DFT results

| Formula | Symmetry | System | Functional | Result |
|---|---|---|---|---|
| SnGeSe4 | I-4 | Fe substituting for Sn, 1 in 5 | MS2 | total magnetization of the cell 4 Bohr magnetons; largest local spin magnetic moment μ_spin 3.040 Bohr magnetons |
| TiGeSi(110) | F222 | 6.4 Å film | PBE | workfunction 4.6 eV |